RhF6 adsorbate on RhSi(011) in the MnP structure type (axis setting b < a < c), Si-terminated and precovered with 12.6 H atoms per nm², supercell area of 1.58 nm² | rev-vdW-DF2 (remark: it may split as it lands) | shortest bond from adsorbate F to surface Si: 1.67 Å | shortest bond from adsorbate F to surface Rh: 2.29 Å | longest Rh-F bond length within the adsorbate: 2.24 Å